{"formula": "interstitial H in non-crystalline Ga-Sn oxide of metal ratio Ga:Sn = 1:1", "case": "mean over sites", "xc": "HSE06 (relaxed in HSE06)", "remark": "a learned potential made the glass; probably too shallow; leaves out levels buried in the valence band, so may be too shallow", "filled Kohn-Sham level of H relative to the conduction band minimum, charge -1 [eV]": -2.05}